{"compound": "Zn-Ti co-doped wurtzite AlN with 8.33% Zn and 8.33% Ti on the cation sites", "system": "(0001) film, +3% epitaxial strain, one Al40Zn4Ti4N48 SQS supercell", "method": "r2SCAN meta-GGA", "remark": "not checked against measurements", "longitudinal sound speed along c at open circuit [km/s]": 9.31}
{"compound": "wurtzite-type AlN with antimony substituted on 8.33% of the cation sites", "system": "0 GPa, Al44Sb4N48 quasirandom supercell, single configuration", "method": "r2SCAN+rVV10", "longitudinal sound speed along c at open circuit [km/s]": 9.78}
{"compound": "w-Al0.75Sc0.25N with 6.25% Zr and 2.08% compensating vacancies on the cation sublattice", "system": "(0001) film, -3% epitaxial strain, one Al32Sc12Zr3N48 SQS supercell", "method": "DFT (PBEsol)", "remark": "not checked against measurements", "longitudinal sound speed along c at open circuit [km/s]": 8.70}
{"compound": "hexagonal wurtzite Al0.67Sc0.33N with a cation-site Ca fraction of 8.33% and an anion-site O fraction of 8.33%", "system": "0 GPa, Al28Sc16Ca4N44O4 quasirandom supercell, single configuration", "method": "r2SCAN meta-GGA", "longitudinal sound speed along c at open circuit [km/s]": 8.59}
{"compound": "wurtzite AlN doped with O (6.25% of anion sites), charge-compensated by cation vacancies (2.08% of cation sites)", "system": "(0001) film, ε_biaxial = +3%, Al47N45O3 per cell", "method": "r2SCAN meta-GGA", "remark": "not checked against measurements", "longitudinal sound speed along c at open circuit [km/s]": 10.22}
{"compound": "hexagonal wurtzite Al0.75Sc0.25N with a cation-site Be fraction of 8.33% and an anion-site O fraction of 8.33%", "system": "0 GPa, Al32Sc12Be4N44O4 quasirandom supercell, single configuration", "method": "r2SCAN meta-GGA", "longitudinal sound speed along c at open circuit [km/s]": 9.28}
{"compound": "wurtzite-type AlN with gadolinium substituted on 25% of the cation sites", "system": "0 GPa, Al36Gd12N48 quasirandom supercell, single configuration", "method": "r2SCAN+rVV10", "longitudinal sound speed along c at open circuit [km/s]": 7.68}
{"compound": "Mg-Ta co-doped wurtzite AlN with 16.7% Mg and 8.33% Ta on the cation sites", "system": "(0001) film, -2% epitaxial strain, one Al36Mg8Ta4N48 SQS supercell", "method": "r2SCAN+rVV10", "remark": "not checked against measurements", "longitudinal sound speed along c at open circuit [km/s]": 9.36}